First-principles data

r2SCAN run on TaLiO2 in P-6m2 finished: net moment = 0.00 μB per atom
HSE06 with spin-orbit coupling where it matters, over all directions run on beta-yttrium pyrosilicate finished: mean electron mass = 0.55 electron masses
PBEsol run on Zr5Sb4 in P63/mcm finished: shear modulus = 57 GPa, Young's modulus = 148 GPa
LDA run on Mg24Sr5Ge18 in Cmmm finished: energy of formation = -0.38 eV per atom